r²SCAN gives a neutral Zn vacancy defect (site 1 of 4) in ordered Mg₀.₁₂₅Zn₀.₈₇₅O in C2 (32-atom supercell, referenced to the pure elements) an E_form of 6.24 eV.
HSE06 predicts that a neutral Tl vacancy defect in thallium iron sulfide (Tl₂Fe₃S₄) in C2/m (36-atom supercell, referenced to the pure elements) (remark: doubtful: it includes the strain energy of another functional's geometry) has an E_form of -21.85 eV.
PET-OMat-S (machine-learned potential) gives a neutral Fe-on-Al antisite (12-fold site) in Zr-Fe-Al compound ZrFe₄Al₈ in I4/mmm (26-atom supercell, referenced to the pure elements) an E_form of 0.29 eV.
r²SCAN predicts that a neutral Al vacancy (site 2 of 2) in VAl4O7 in Cmcm (48-atom cell, from the pure elements) has an E_form of 4.50 eV.
r²SCAN predicts that a neutral Se vacancy (site 2 of 4) in NbWMo2Se8 in Imm2 (24-atom cell, from the pure elements) (remark: doubtful: it includes the strain energy of another functional's geometry) has an E_form of 3.19 eV.
r2SCAN+rVV10 predicts that a neutral Cu-on-In antisite (site 1 of 2) in Au-Cu-In compound Au₁₂CuIn₃ in P4/mmm (32-atom supercell, referenced to the pure elements) has an E_form of 0.55 eV.
HSE06 predicts that a neutral As interstitial in molybdenum monoarsenide (MoAs) in P3m1 (36-atom cell, As-rich growth conditions) (remark: doubtful: it includes the strain energy of another functional's geometry) has an E_form of 5.00 eV.
HSE06 predicts that a neutral Sr-on-Li antisite in lithium strontium niobium oxide (Li₃SrNb₄O₁₂) in Im3̄ (40-atom supercell, referenced to the pure elements) (remark: doubtful: it includes the strain energy of another functional's geometry) has an E_form of -0.43 eV.
PBEsol gives a neutral O vacancy (next to 2 In and 1 W) in InGaWO6 in P-421m (36-atom cell, from the pure elements) an E_form of 3.62 eV.
vdW-DF2 gives a neutral Ge vacancy defect (site 2 of 3) in Sn₂Si₄C₃Ge₃ in Pm (24-atom supercell, referenced to the pure elements) (remark: doubtful: it includes the strain energy of another functional's geometry) an E_form of -1.09 eV.
PBEsol gives a neutral Au-on-Zn antisite in ZnAgAu₂Sc₂Mg₂ in P4̄m2 (32-atom supercell, referenced to the pure elements) an E_form of -0.84 eV.
HSE06 predicts that a neutral Br vacancy defect in rubidium manganese bromide (Rb₄MnBr₆) in R3̄c (44-atom supercell, referenced to the pure elements) has an E_form of 4.01 eV.
PBEsol gives a neutral vanadium vacancy defect in chromium vanadium tungsten nitride (CrV₂WN₄) in P6̄m2 (32-atom supercell, referenced to the pure elements) an E_form of 2.97 eV.
PBEsol gives a neutral Cd-on-Zn antisite (site 2 of 2) in magnesium cadmium zinc selenide (Mg₃CdZn₂Se₆) in Cm (36-atom supercell, referenced to the pure elements) an E_form of 0.13 eV.
r2SCAN+rVV10 gives a neutral Br vacancy defect (site 2 of 2) in ordered K₀.₅Na₀.₅SrBr₃ in R3 (30-atom supercell, referenced to the pure elements) an E_form of 4.57 eV.
PBEsol predicts that a neutral Bi-on-In antisite (site 3 of 3) in AuInBi in P3m1 (36-atom cell, from the pure elements) has an E_form of 0.39 eV.
PBEsol gives a neutral Ga vacancy (site 3 of 6) in InGa6P3As4 in R3m (42-atom cell, from the pure elements) (remark: doubtful: it relaxed to a cell whose proportions differ from the given one's by over 8%) an E_form of 3.12 eV.
r2SCAN+SOC predicts that a neutral Sn-on-Ag antisite in AgSn2 in I4/mmm (27-atom cell, Ag-rich) has an E_form of 0.17 eV.
SCAN+rVV10 gives a neutral Al-on-In antisite (site 3 of 5) in ordered In₀.₆₂₅Al₀.₃₇₅As₀.₅Sb₀.₅ in R3m (64-atom supercell, referenced to the pure elements) (remark: doubtful: it includes the strain energy of another functional's geometry) an E_form of -0.18 eV.
r²SCAN predicts that a neutral Ti-on-Rh antisite (site 1 of 2) in Al₂CuRh₂FeTi₂ in P4̄m2 (32-atom supercell, referenced to the pure elements) has an E_form of 2.30 eV.
PBEsol predicts that a neutral N interstitial in Ti₄SiN₂ in Cmcm (42-atom supercell, referenced to the pure elements) has an E_form of -0.69 eV.
PBEsol predicts that a neutral Bi vacancy defect in Bi₂SmO₄Br in P4/mmm (32-atom supercell, referenced to the pure elements) has an E_form of 4.53 eV.
SevenNet-0 (machine-learned potential) predicts that a neutral In vacancy defect (site 3 of 5) in GaIn₅P₂Sb₄ in Cm (24-atom supercell, referenced to the pure elements) has an E_form of 1.46 eV.
SevenNet-0+D3(BJ) (machine-learned potential) gives neutral interstitial F in rubidium magnesium iridium chloride (RbMgIrCl₆) in P312 (27-atom supercell, referenced to the pure elements) an E_form of -1.54 eV.